DFT results

According to DFT-PBEsol, substitutional W on Ni sites at the (110) twin boundary of MnP-type NiSi (one solute atom per 0.68 nm²) (remark: not checked against measurements) has an E_seg at the most stable segregation site, relative to a substitutional site in bulk NiSi (negative if bound) of -0.41 eV.